[rev-vdW-DF2] CH3CNCH on Ir(111): minimum adsorbate–surface C–Ir distance = 2.02 Å, carbon–hydrogen bond length in the adsorbate = 1.10 Å, longest C–N bond in the adsorbed species = 1.38 Å, intra-adsorbate C–C bond length = 1.49 Å